DFT results

Fe2MnAl in I4mm, (001)-oriented surface, top layer MnAl, then 2 Fe / r²SCAN / WF 4.66 eV